ceria (CeO2) in Fm-3m, cubic, fluorite-type structure, in shear on (111) along [11-2], other stresses relaxed / r²SCAN / separation of the cerium–oxygen neighbours most extended by the load when sheared to 17.5% strain: 2.558 Å